First-principles data

compound  symmetry  theory  formation energy from the elements [eV/atom]
Cs3NiO2(O2)2  P1, no. 1  r2SCAN+U  -1.11
Rb2PtC2  P-3m1, no. 164  PBE  -0.07
Cr2Si4O11  P1, no. 1  r2SCAN+U  -2.87
LuIr3B  P-6m2, no. 187  r2SCAN  -0.65